We ran r2SCAN+rVV10 on BH3 adsorbed on amorphous HfO2 with 6.7 OH per nm² (coverage 0.84 per nm², intact) (remark: one small patch, and a learned potential made the glass) and found that its substrate deformation energy E_def,sub is 0.47 eV, its adsorbate deformation energy is 1.12 eV, its interaction energy of the deformed adsorbate and surface is -3.55 eV, its E_ads,nl (nonlocal dispersion part of the adsorption energy) is -0.25 eV, its ZPE change on adsorption is 0.18 eV and its highest harmonic wavenumber of the adsorbate is 2445 cm^-1.
When a Cl atom (bonded to Cl, and to O of the surface) of intact adsorbed Cl2 on clean amorphous InGaZnO4 surface (adsorbate coverage of 0.86 per nm²) is calculated with PBEsol ΔSCF on r2SCAN+rVV10 geometries (remark: its lab check passed, but had no case like this; one small patch, and a learned potential made the glass; partly dissociated, with a bond stretched by over 18%; at best metastable, as a reacted form is lower; less sure, as electrons probably drifted into a level that the hole pulls down), the binding energy E_b of the chlorine 2p3/2 level with respect to the vacuum level of the surface without adsorbates (calibrated to one measured line) is 206.11 eV.
We ran HSE06 on r2SCAN+rVV10 geometries on polar orthorhombic (Pca21) ZrO2 with Ca on 9.38% of the cation sites and compensating vacancies on 4.69% of the O sites (stress-free, one quasi-random Zr29Ca3O61 cell, uniform polarization reversal with oxygen crossing the cation planes, through Pbcm) (remark: the polar phase is strongly distorted; includes an atom's hop to another site) and found that its calculated band gap E_g (at the transition state) is 4.94 eV.
When O bound to a monovacancy in Al (space group Fm-3m) (O coordination: 3 Al, incl. E_f(vacancy), O source: H2O, H2 released) is calculated with r2SCAN meta-GGA (remark: not checked against measurements), the solution energy without ZPE correction is -0.41 eV and the ZPE-corrected solution energy is -0.63 eV.
We ran DD-RSH-CAM on potassium substituting for germanium (K_Ge) in GeSi3 (space group P-4m2) (ordered alloy) (remark: a charge may not be stable; unreliable, as a larger cell changes the relaxation energy greatly; this method missed its lab check on levels) and found that its relaxation energy for hole capture in charge state 0 is 0.30 eV.
We ran rev-vdW-DF2 on the reaction 3 RhH(PF3)4(g) + 4 SiH4(g) → Rh3Si4(s) + 12 PF3(g) + 19/2 H2(g) (remark: this method missed its lab check, putting depositions too far uphill) and found that its electronic reaction energy ΔE_r is 0.02 eV, its ΔG_rxn (200 °C, each gas at 1 bar) is -10.47 eV, its ΔG_rxn (300 °C, each gas at 1 bar) is -12.43 eV and its ΔG_rxn (400 °C, each gas at 1 bar) is -14.39 eV.
We ran HSE06 hybrid DFT on oxygen vacancy in Ru(0001)/a-Al2O3/Ru(0001) stack (in amorphous Al2O3, 3.6 Å from the outermost electrode layer at interface 2, site with 3 Al nearest neighbours, areal density 10.5×10¹³ cm⁻²) (remark: one site in one model; run without spin; not checked against measurements) and found that its defect formation energy, E_F set by the metal electrode, μ from the total energy of the O2 molecule is 6.35 eV, its O scavenging energy, site to electrode interstitial (negative if favorable) is 7.44 eV and its energy change on moving this site's O atom to the closer interface (negative if energetically favorable) is 3.35 eV.
When an O atom (neighbours Ga at 1.85 Å (which has 3 O), Zn at 2.04 Å (4 O), Ga at 2.09 Å (5 O), In at 2.21 Å (5 O); 2.8 Å from the defect) at an O vacancy (charge +1; the missing O was bonded to 1 In, 1 Ga and 2 Zn; nearest metals Ga at 1.7 Å, Zn at 2.3 Å, In at 2.4 Å, Zn at 2.5 Å and Zn at 3.3 Å) in amorphous 4:1:1 indium-gallium-zinc oxide is calculated with r2SCAN meta-GGA (remark: not checked against measurements; a learned potential made the glass; it may ionize in a larger cell; this form is never the stable one in HSE06), the A_iso(¹⁷O) is -44.7 MHz, the smallest-magnitude principal component of the oxygen-17 hyperfine interaction is -35.6 MHz, the intermediate-magnitude principal value of the ¹⁷O hyperfine tensor is -35.7 MHz and the largest-magnitude principal value of the ¹⁷O hyperfine tensor is -62.7 MHz.
When S substituting for Ni at the coincidence interface of Pnma NiSi(010) with Ta-terminated WC-type TaN(0001) (one solute atom per 1.42 nm², matched at 5:19 surface cells, rotated by 7.4°, TaN strained by 3.5% and -3%) is calculated with RPBE (remark: the same calculation in r2SCAN missed its lab check; an idealized interface, with no sites tried inside the TaN; the conductor would break within itself first), the Rice-Wang change in cleavage work per impurity atom (negative when embrittling), impurity left on the NiSi side of the cleaved interface is -2.16 eV.
We ran HSE06 on r2SCAN geometries on SiGe (F-43m) with Sb replacing 1.56% of the Ge atoms (3.7×10²⁰ cm⁻³) (ordered alloy supercell, periodic charge-neutral doping, pristine r2SCAN lattice constants, SOC not included) (remark: not checked against measurements) and found that its ΔE_V on doping (host-core aligned) is -0.021 eV, its spectral weight P_Km(k) of the valence band edge state is 100 %, its Sb contribution to the valence band maximum is 1.1 %, its doping-induced conduction band edge shift (aligned at the host cores) is -0.043 eV, its CBM spectral weight is 99 % and its Sb-projected weight of the conduction-band edge is 2.7 %.
We ran HISS on interstitial molecular N2 in amorphous indium gallium oxide (In:Ga = 1:2) (averaged over sites bordering voids, Fermi level at the bottom of the conduction band, N2 gas as reference) (remark: a learned potential made the glass; not checked against measurements; without dispersion) and found that its E_f (q = 0) is 1.76 eV.
We ran PBE0-D3(BJ) on gaseous NiF and found that its dipole moment of the molecule, μ is 4.63 D, its energy of the highest-lying occupied molecular orbital is -6.35 eV, its calculated ε_LUMO − ε_HOMO is 3.24 eV, its ZPE correction to the electronic energy is 3.8 kJ/mol, its S°_298 is 233 J/(mol K) and its harmonic wavenumber of the strongest infrared band is 642 cm^-1.
When Cd on In's site in InAl7N8 (space group Cm) (an ordered alloy) is calculated with DD-RSH-CAM, the d_min(Cd–N), q = -1 is 2.15 angstrom and the off-center distance of the Cd dopant, charge state -1 is 0.03 angstrom.
When the gas-phase reaction [AlMe2Br]2 → 2 AlMe2Br is calculated with ωB97M(2)//PBE0-D3(BJ), the dissociation enthalpy at 298 K is 118.3 kJ/mol.
We ran scalar-relativistic r2SCAN on a free pair of neutral cobalt atoms (lowest-energy state found, with respect to the isolated atoms) (remark: not checked against measurements) and found that its pair interaction energy at an interatomic distance of 0.6 Å is 588.5 eV and its pair interaction energy at an interatomic distance of 0.7 Å is 322.1 eV.
We ran transition-state theory on rev-vdW-DF2//r2SCAN+rVV10 on the reaction O-H* + HfCp2Cl2 → O-Hf(C5H5)Cl2* + CpH (HfCp2Cl2 = dichlorobis(cyclopentadienyl)hafnium) at a full inhibitor layer of bis(dimethylamino)dimethylsilane (bound by SiMe2(NMe2)2 + H* → SiC4H12N* + C2H7N; 2.1 per nm²), less one molecule per cell, on amorphous SiO2 with 4.1 OH/nm² (1.45 nm² supercell, gas pressure 10 Pa) (remark: not checked against measurements; one patch of a glass that a learned potential made; the reference layer relaxed to a lower form; the slab has a lower form; with estimated vibrations) and found that its log10(k/s⁻¹) from the adsorbed state at 250 °C is -1.7.
When a t-Hf0.5Zr0.5O2 (110) slab in vacuum (P42/nmc, 4 cation layers) (indices defined for lattice constants 3.6, 3.6, 5.2 Å, hafnium and zirconium occupying alternate planes, double-sided adsorption with 2 H2O per side in a 26 Å² cell) is calculated with HSE06 on r2SCAN+rVV10 geometries (remark: not checked against measurements; the bare film was held to its symmetry; sensitive to the arrangement of H), the ionization energy shift with respect to the bare film (referenced to the bulk band edge, average of both faces) is -2.44 eV.
When vacant O site near the boundary between non-crystalline HfO2 and non-crystalline InGaZn4O7 (1.8 Å into the amorphous HfO2 from interface 1, total charge 0, reaction: the O vacancy + H2 → 2 H on its cations) is calculated with HISS (remark: one path at one site in one model; may include a change elsewhere in the stack; not checked against measurements), the reverse energy barrier is 1.94 eV.
When gaseous TaBr5 in the saturated vapor over solid Ta2Br10 (molecular solid, space group: C2/m, formula units per primitive cell: 3) is calculated with r2SCAN+rVV10//rev-vdW-DF2 (remark: the same calculation in rev-vdW-DF2 missed its lab check on differences between like compounds; melting and decomposition are ignored), the mole fraction at the temperature giving a vapor pressure of 1 Torr is 1.
We ran ωB97X-D3(BJ) on gaseous GeMe3(OtBu)⁺ (doublet, cation of: (tert-butoxy)trimethylgermane) and found that its ZPVE is 6.422 eV.
We ran B2GP-PLYP-D3(BJ)//ωB97X-D3(BJ) on the gas-phase dissociation LaCl2(NHMe) → LaCl2 + NHMe (remark: not checked against measurements) and found that its ΔE_diss(0 K) is 3.89 eV.
When a parallel heterobilayer of SnS2 on ZrS2 with AbC AbC stacking (stacking sequence read from the bottom up, capital letters denote anions, lattice-matched by strain) is calculated with optB86b-vdW (remark: not checked against measurements), the VB edge position relative to E_vac on the upper side is -6.614 eV and the conduction-band minimum (CBM) measured from the upper-surface vacuum level is -5.563 eV.
When perovskite SrZrO3 with 6 Ca for Sr in 8 formula units (one quasi-random cell, stress-free, space group P21/m) is calculated with GGA-PBEsol (remark: not checked against measurements), the lowest zone-center optical phonon frequency of the 40-atom cell without LO-TO splitting is 53 cm^-1 and the highest long-wavelength optical phonon frequency (40-atom cell, no longitudinal-transverse splitting) is 763 cm^-1.
We ran r2SCAN-D4//PBE0-D3(BJ) on the gas-phase reaction SbMe2(OH) → SbMe2 + OH (remark: not checked against measurements) and found that its BDE_298 is 338.4 kJ/mol.
We ran rev-vdW-DF2 on C6H6 on Ni(111) (remark: this method missed its lab check) and found that its E_ads (negative if bound) is -1.79 eV and its energy of formation from CH4(g) and H2(g) is 4.57 eV.
When an In atom (bonded to 6 O; 3.89 Å from the defect) at an O vacancy holding two H (charge 0; as two H on metals; the missing O was bonded to 3 In; nearest metals In at 1.7 Å, In at 2.3 Å, In at 2.3 Å, In at 3.1 Å and In at 3.6 Å) in amorphous 10:1:1 indium-gallium-zinc oxide is calculated with r2SCAN meta-GGA (remark: such values missed their lab check, which had only other elements; a learned potential made the glass), the ¹¹⁵In NMR quadrupolar coupling parameter C_Q is 202 MHz and the EFG asymmetry parameter η is 0.55.
We ran r2SCAN + SOC + Boltzmann transport with a constant relaxation time on half-Heusler ZnNiSb (geometry optimized at the r²SCAN level) (remark: the same calculation in r2SCAN missed its lab check on Hall coefficients for a constant mean free path) and found that its initial slope dρ_H/dB of the ordinary Hall resistivity at 295 K (negative if electron-like) is 1.32 ×10⁻¹⁰ m³/C.
We ran PBEsol ΔSCF on r2SCAN+rVV10 geometries on a surface Si atom (bonded to H and 2 Si, and to C of the adsorbate; 1.6 Å below the adsorbate-free surface's top heavy atom) beside reacted acetic acid (inserted into a surface Si-Si bond) on Si(100)-(2×1), with one NH2 and one H on each dimer, and every NH2 on the same side of the row (coverage 0.85 per nm²) (remark: other products may be lower) and found that its binding energy E_b of the silicon 2p3/2 level with respect to the vacuum level of the surface without adsorbates (calibrated to one measured line) is 103.84 eV and its silicon 2p3/2 core-electron binding energy shift (ΔCEBE) from the same level in the substrate is 0.45 eV.
When Rh interstitial in a-Ta2N (largest interstitial voids as initial sites, relaxed, arithmetic mean over sites) is calculated with PBEsol on r2SCAN geometries (remark: not checked against measurements; a learned potential made the glass), the insertion energy relative to bulk Rh is -0.81 eV.
We ran optB88-vdW//r2SCAN+rVV10 on an inhibitor layer of (dimethylamino)dimethyl(octyl)silane (bound by SiMe2(nOct)(NMe2) → SiC12H28N* + ½ H2) on bare Cu(111) surface (A = 1.48 nm² per cell) (remark: r2SCAN+rVV10 missed its lab check on layers' densities and losses) and found that its maximum coverage before sites run out or added molecules gain over 0.6 eV less than the first is 1.3 molecules per nm².
We ran G0W0 from r2SCAN + r2SCAN relaxation energies on nickel substituting for zirconium (Ni_Zr) in monoclinic ZrO2 (space group P2_1/c) (remark: less sure for a partly filled d or f shell; the host's gap may be too narrow; not converged with the cell's size; not checked against measurements) and found that its acceptor ionization energy (0/-) is 1.61 eV.
We ran r2SCAN+rVV10//rev-vdW-DF2 on the surface reaction N(CH3)2(ads) + H2O(ads) → HN(CH3)2(ads) + OH(ads) on W(110) (remark: the same calculation in rev-vdW-DF2 missed its lab check) and found that its activation energy E_a (reference: reactants adsorbed separately) is 0.46 eV.